Computed values

r2SCAN gives a Zn atom (bonded to 4 O; 3.94 Å from the defect) at an O vacancy holding one H (charge -1; as H on metal; the missing O was bonded to 2 In and 2 Zn; nearest metals Zn at 1.9 Å, In at 1.9 Å, Zn at 2.1 Å, In at 2.4 Å and Zn at 2.7 Å) in amorphous InZnO_x (In/Zn = 1/3) (remark: such values missed their lab check; a learned potential made the glass; it may ionize in a larger cell; metals trap two of the electrons, and in HSE06 such forms are almost never as stable as charge +1) a quadrupole coupling C_Q of ⁶⁷Zn of -11.8 MHz and a field-gradient asymmetry η of 0.25. r2SCAN gives a Zn atom (bonded to 2 O and 1 H; to 3 O without the defect; 1.51 Å from the defect) at an O vacancy with one H 2.1 Å away (charge -1; as H on metal; the missing O was bonded to 1 In, 1 Ga and 1 Zn; the metals nearest to the vacant site are Zn at 1.5 Å, Ga at 1.6 Å, In at 2.4 Å, Ga at 3.1 Å and Zn at 3.3 Å) in amorphous indium gallium zinc oxide with an atomic ratio of In:Ga:Zn = 1:3:2 (remark: such values missed their lab check; a learned potential made the glass; the structure isn't a minimum in HSE06; metals trap two of the electrons, and in HSE06 such forms are almost never as stable as charge +1; the sign means little, as η is near 1) a quadrupole coupling C_Q of ⁶⁷Zn of -16.7 MHz and a field-gradient asymmetry η of 0.94. r2SCAN gives a Zn atom (bonded to 4 O; 3.68 Å from the defect) at interstitial H (charge +1; as a hydroxyl; nearest metals Ga at 2.5 Å, In at 2.6 Å, In at 2.7 Å, Ga at 2.9 Å and Zn at 3.0 Å) in amorphous In-Ga-Zn oxide (In:Ga:Zn = 1:1:2) (remark: such values missed their lab check; a learned potential made the glass) a quadrupole coupling C_Q of ⁶⁷Zn of -28.0 MHz and a field-gradient asymmetry η of 0.76. r2SCAN predicts that a Zn atom (bonded to 4 O; 3.56 Å from the defect) at an O vacancy (charge +2; the missing O was bonded to 1 In and 3 Zn; nearest metals Zn at 2.0 Å, Zn at 2.2 Å, Zn at 2.5 Å, In at 2.6 Å and In at 3.3 Å) in amorphous In-Zn oxide (In:Zn = 1:5) (remark: such values missed their lab check; a learned potential made the glass) has a quadrupole coupling C_Q of ⁶⁷Zn of 27.6 MHz and a field-gradient asymmetry η of 0.56. HSE06 on r2SCAN geometries gives a Zn atom (bonded to 4 O at 1.91 to 2.16 Å) (the higher in coupling of 2 such) in amorphous GaZnO_x (Ga/Zn = 1/5) (sample 6, generated by quenching, no defect introduced) (remark: such values missed their lab check; a learned potential made the glass; the sign means little, as η is near 1) a quadrupole coupling C_Q of ⁶⁷Zn of 30.2 MHz. LAK on r2SCAN geometries predicts that a Zn atom (bonded to 5 O; to 4 O without the defect; 3.55 Å from the defect) at an O vacancy (charge +2; the missing O was bonded to 2 Ga and 2 Zn; nearest metals Zn at 2.1 Å, Ga at 2.2 Å, Ga at 2.5 Å, Zn at 2.6 Å and Zn at 3.1 Å) in amorphous Ga-Zn oxide (Ga:Zn = 1:2) (remark: such values missed their lab check; a learned potential made the glass; includes a lasting rearrangement of the glass) has a quadrupole coupling C_Q of ⁶⁷Zn of 24.2 MHz. HSE06 on r2SCAN geometries gives a Zn atom (bonded to 4 O; to 5 O without the defect; 3.71 Å from the defect) at an O vacancy (charge +2; the missing O was bonded to 4 Zn; nearest metals Zn at 2.0 Å, Zn at 2.1 Å, Zn at 2.1 Å, Zn at 2.3 Å and Ga at 3.3 Å) in amorphous In-Ga-Zn oxide (In:Ga:Zn = 5:1:6) (remark: such values missed their lab check; a learned potential made the glass; the sign means little, as η is near 1) a quadrupole coupling C_Q of ⁶⁷Zn of 16.1 MHz. r2SCAN predicts that a Zn atom (bonded to 4 O; 2.37 Å from the defect) at interstitial H (charge -1; as a hydroxyl; nearest metals Zn at 2.4 Å, In at 2.5 Å, Zn at 2.6 Å, In at 2.7 Å and Zn at 2.7 Å) in amorphous InZnO_x (In/Zn = 1/2) (remark: such values missed their lab check; a learned potential made the glass; it may ionize in a larger cell; metals trap two of the electrons, and in HSE06 such forms are almost never as stable as charge +1) has a quadrupole coupling C_Q of ⁶⁷Zn of -12.1 MHz and a field-gradient asymmetry η of 0.50. HSE06 on r2SCAN geometries gives a Zn atom (bonded to 4 O; 3.42 Å from the defect) at an O vacancy (charge 0; the missing O was bonded to 2 In and 2 Zn; nearest metals In at 1.6 Å, Zn at 1.8 Å, In at 2.3 Å, Zn at 2.5 Å and Zn at 3.4 Å) in amorphous indium gallium zinc oxide with an atomic ratio of In:Ga:Zn = 2:1:3 (remark: such values missed their lab check; a learned potential made the glass) a quadrupole coupling C_Q of ⁶⁷Zn of 18.6 MHz. r2SCAN gives a Zn atom (bonded to 4 O; 3.03 Å from the defect) at an O vacancy (charge 0; the missing O was bonded to 4 Zn; nearest metals Zn at 1.8 Å, Zn at 1.8 Å, Zn at 1.9 Å, Zn at 3.0 Å and Ga at 3.3 Å) in amorphous GaZnO_x (Ga/Zn = 1/1) (remark: such values missed their lab check; a learned potential made the glass) a quadrupole coupling C_Q of ⁶⁷Zn of -33.5 MHz and a field-gradient asymmetry η of 0.66. r2SCAN predicts that a Zn atom (bonded to 4 O at 1.91 to 1.96 Å) in amorphous InZnO_x (In/Zn = 2/1) (sample 5, generated by quenching, no defect introduced) (remark: such values missed their lab check; a learned potential made the glass) has a quadrupole coupling C_Q of ⁶⁷Zn of 15.1 MHz and a field-gradient asymmetry η of 0.86. HSE06 on r2SCAN geometries predicts that a Zn atom (bonded to 5 O at 2.01 to 2.16 Å) in amorphous indium gallium zinc oxide with an atomic ratio of In:Ga:Zn = 2:1:2 (sample 5, generated by quenching, no defect introduced) (remark: such values missed their lab check; a learned potential made the glass) has a quadrupole coupling C_Q of ⁶⁷Zn of 16.9 MHz. LAK on r2SCAN geometries gives a Zn atom (bonded to 4 O; 3.90 Å from the defect) at an O vacancy (charge 0; the missing O was bonded to 2 Ga and 1 Zn; nearest metals Ga at 1.5 Å, Ga at 1.7 Å, Zn at 2.6 Å, Zn at 3.2 Å and Ga at 3.6 Å) in amorphous Ga-Zn oxide (Ga:Zn = 2:1) (remark: such values missed their lab check; a learned potential made the glass) a quadrupole coupling C_Q of ⁶⁷Zn of -13.2 MHz. LAK on r2SCAN geometries gives a Zn atom (bonded to 4 O; 2.41 Å from the defect) at an O vacancy with one H 3.4 Å away (charge -1; as H on metal; the missing O was bonded to 3 In and 1 Zn; the metals nearest to the vacant site are Zn at 1.6 Å, In at 1.9 Å, In at 1.9 Å, In at 2.8 Å and In at 3.4 Å) in amorphous InZnO_x (In/Zn = 1/1) (remark: such values missed their lab check; a learned potential made the glass; it may ionize in a larger cell; metals trap two of the electrons, and in HSE06 such forms are almost never as stable as charge +1) a quadrupole coupling C_Q of ⁶⁷Zn of -19.3 MHz. r2SCAN gives a Zn atom (neighbours O at 1.99, 2.00 and 2.03 Å; H at 1.61 Å; nearest metal Zn at 2.89 Å; 1.61 Å from the defect) at an O vacancy holding one H (charge -1; as H on metal; the missing O was bonded to 2 Ga and 2 Zn; nearest metals Zn at 1.8 Å, Zn at 2.2 Å, Ga at 2.7 Å, Ga at 3.1 Å and Ga at 3.4 Å) in amorphous In-Ga-Zn oxide (In:Ga:Zn = 1:3:6) (remark: such values missed their lab check; a learned potential made the glass; it may ionize in a larger cell; metals trap two of the electrons, and in HSE06 such forms are almost never as stable as charge +1) a quadrupole coupling C_Q of ⁶⁷Zn of 33.5 MHz and a field-gradient asymmetry η of 0.46.